Simulation summary

crystal; symmetry; case; theory; result
Nb2TaHfN4; C2/m; uniaxial strain ε = +1% along [100]; DFT-PBE; average volume per atom 11.1 Å3/atom
Al2NAs; P3m1; keeping the Ga2NAs lattice; DFT-PBEsol; calculated VBM–CBM gap 0.00 eV
titanium orthosilicate; C2; -; rigid-ion Morse (force field); average volume per atom 20.0 Å3/atom
tetragonal strontium disilicide; -; -; DFT-PBEsol; density of electronic states g(E) within roughly 0.2 eV on either side of the Fermi level 0.277 states/eV per atom